DFT results

r2SCAN run on Ni2PdPt6 [P-31m] finished: G = 84 GPa, Young modulus = 227 GPa
r2SCAN run on HfZr₂V₂MnGe₃ [Pmmn, orthorhombic] finished: G = 82 GPa, Young modulus = 203 GPa
r2SCAN run on Fe₄BP₂ [I4/mcm, tetragonal] finished: G = 89 GPa, Young modulus = 222 GPa
r²SCAN+rVV10 run on Ge₃Se₂S [P3m1, trigonal] finished: G = 27 GPa, Young modulus = 66 GPa